## ZrO2(-111) (monoclinic, hydroxylated, bridging OH at 4.5 nm⁻²), surface Zr atom (bonded to 6 O, and to Cl of the adsorbate; 1.5 Å below the adsorbate-free surface's top heavy atom; one of 2 alike) beside intact adsorbed SiHCl3, adsorbate coverage of 0.75 per nm²
r²SCAN on r²SCAN+rVV10 geometries results
remark: at best metastable, as a reacted form is lower; a bond of the surface opens
ground-state Bader charge of Zr: 2.64 e
net Bader charge of the core-ionized zirconium atom, core-hole charge included: 2.68 e
initial-state ΔBE(Zr 3d5/2) range across like atoms (max − min): 0.11 eV